DFT results

Compound, Symmetry, Functional, Result
Cs4HgAs2, R-3m, r²SCAN+rVV10, elastic constant (C11) 22.9 GPa; elastic constant (C12) 10.8 GPa; elastic constant (C13) 7.4 GPa; elastic constant (C33) 30.8 GPa; elastic constant (C44) 3.7 GPa; elastic constant (C14) -0.7 GPa
CaMg2AsN, P4/mmm, r²SCAN with spin–orbit coupling, valence split off energy 0.20 eV; valence spin splitting 0.00 meV; valence spin splitting coefficient α 0.00 eV Å; conduction spin splitting 0.00 meV; conduction spin splitting coefficient α 0.00 eV Å